KRbAl2As2O [P-1, triclinic] by r2SCAN meta-GGA => formation energy referenced to the C2/m phases of Rb2Al2As2O and K2Al2As2O 2.926 meV/atom